{"compound": "triclinic AgBi3O2(PO4)2", "space_group": "P1", "system": "Bi monovacancy, Wyckoff position 1a (0.18, 0.59, 0.07)", "method": "r2SCAN with HSE06 band edges", "unpaired-electron count n_unp at a net charge of -2": 1, "unpaired-electron count n_unp at a net charge of -3": 0.00}
{"compound": "monoclinic hafnium oxide", "system": "Br substituting for O, 4e Wyckoff site, (x, y, z) = (0.43, 0.17, 0.66)", "method": "r2SCAN with HSE06 band edges", "unpaired-electron count n_unp at a net charge of +1": 0.00, "unpaired-electron count n_unp at a net charge of 0": 1, "unpaired-electron count n_unp at a net charge of -1": 0.00}
{"compound": "tetragonal scandium tellurate", "space_group": "P42/mnm", "system": "O monovacancy, Wyck. 4f, x/a = 0.29, y/b = 0.29, z/c = 0", "method": "r2SCAN with HSE06 band edges", "remark": "further charges may be stable", "unpaired-electron count n_unp at a net charge of +2": 0.00, "unpaired-electron count n_unp at a net charge of +1": 1, "unpaired-electron count n_unp at a net charge of 0": 0.00}
{"compound": "orthorhombic SrVO2(SeO3)F", "space_group": "Pbca", "system": "Ni substituting for vanadium", "method": "r2SCAN with HSE06 band edges", "remark": "further charges may be stable", "unpaired-electron count n_unp at a net charge of +3": 0.00, "unpaired-electron count n_unp at a net charge of +1": 2, "unpaired-electron count n_unp at a net charge of -1": 2, "unpaired-electron count n_unp at a net charge of -3": 2}
{"compound": "calcium ferrite-type magnesium aluminate", "space_group": "Pnma", "system": "Be substituting for Al, Wyckoff position 4c at (0.09, 0.25, 0.9)", "method": "r2SCAN with HSE06 band edges", "remark": "further charges may be stable", "unpaired-electron count n_unp at a net charge of 0": 1, "unpaired-electron count n_unp at a net charge of -1": 0.00}
{"compound": "rhombohedral In3GaO6", "space_group": "R-3", "system": "Mn substituting for Ga, Wyckoff position 3a (0, 0, 0)", "method": "r2SCAN with HSE06 band edges", "remark": "further charges may be stable", "unpaired-electron count n_unp at a net charge of +1": 3}
{"compound": "β-lithium phosphate", "system": "O self-interstitial", "method": "r2SCAN with HSE06 band edges", "unpaired-electron count n_unp at a net charge of +1": 1, "unpaired-electron count n_unp at a net charge of 0": 0.00, "unpaired-electron count n_unp at a net charge of -1": 1, "unpaired-electron count n_unp at a net charge of -2": 0.00}
{"compound": "bulk Janus 3R-molybdenum sulfide selenide", "system": "H at an interstitial site", "method": "r2SCAN+rVV10 with HSE06 band edges", "remark": "further charges may be stable", "unpaired-electron count n_unp at a net charge of +1": 0.00, "unpaired-electron count n_unp at a net charge of 0": 1}
{"compound": "monoclinic Sr6Sc2Al4O15", "space_group": "C2", "system": "Zr substituting for Sc", "method": "r2SCAN with HSE06 band edges", "unpaired-electron count n_unp at a net charge of +1": 0.00, "unpaired-electron count n_unp at a net charge of 0": 1, "unpaired-electron count n_unp at a net charge of -1": 0.00}
{"compound": "trigonal Zn2SeS", "space_group": "P3m1", "system": "S self-interstitial", "method": "r2SCAN with HSE06 band edges", "unpaired-electron count n_unp at a net charge of +1": 1, "unpaired-electron count n_unp at a net charge of 0": 0.00, "unpaired-electron count n_unp at a net charge of -2": 0.00}
{"compound": "diamond cubic silicon", "system": "W substitutional", "method": "r2SCAN with HSE06 band edges", "remark": "further charges may be stable", "unpaired-electron count n_unp at a net charge of 0": 2}
{"compound": "monoclinic BaIn2O4", "space_group": "P21/c", "system": "In monovacancy, 4e Wyckoff site, (x, y, z) = (0.44, 0.25, 0.45)", "method": "r2SCAN with HSE06 band edges", "unpaired-electron count n_unp at a net charge of +3": 0.00, "unpaired-electron count n_unp at a net charge of +2": 1, "unpaired-electron count n_unp at a net charge of +1": 0.00, "unpaired-electron count n_unp at a net charge of 0": 1, "unpaired-electron count n_unp at a net charge of -1": 0.00, "unpaired-electron count n_unp at a net charge of -3": 0.00}
{"compound": "cubic perovskite CsCaF3", "space_group": "Pm-3m", "system": "Ba on Cs's site", "method": "r2SCAN with HSE06 band edges", "remark": "further charges may be stable", "unpaired-electron count n_unp at a net charge of +1": 0.00, "unpaired-electron count n_unp at a net charge of 0": 1}
{"compound": "monoclinic Pt2SnS6", "space_group": "C2/m", "system": "N substituting for S, Wyckoff position 4i (0.33, 0, 0.9)", "method": "r2SCAN+rVV10 with HSE06 band edges", "unpaired-electron count n_unp at a net charge of 0": 1, "unpaired-electron count n_unp at a net charge of -1": 0.00}
{"compound": "tetragonal Cd4BeS5", "space_group": "I-4", "system": "vanadium substituting for Cd", "method": "r2SCAN with HSE06 band edges", "unpaired-electron count n_unp at a net charge of +2": 1, "unpaired-electron count n_unp at a net charge of +1": 2, "unpaired-electron count n_unp at a net charge of 0": 3}
{"compound": "orthorhombic Cd2ZnSe2S", "space_group": "Cmc21", "system": "Cd monovacancy", "method": "r2SCAN+rVV10 with HSE06 band edges", "remark": "further charges may be stable", "unpaired-electron count n_unp at a net charge of +2": 0.00, "unpaired-electron count n_unp at a net charge of 0": 0.00, "unpaired-electron count n_unp at a net charge of -1": 1, "unpaired-electron count n_unp at a net charge of -2": 0.00}